Simulation summary

Ge(100)-(2×1) with one SH and one H on each dimer (SH all on the same side of the row) and adsorbed CF2, molecularly adsorbed at 0.78 per nm² | r2SCAN+rVV10 (remark: at best metastable, as a reacted form is lower in r2SCAN+rVV10) | minimum non-bonding separation of adsorbate C from surface S: 2.85 Å | largest C-F bond length change upon adsorption: 0.007 Å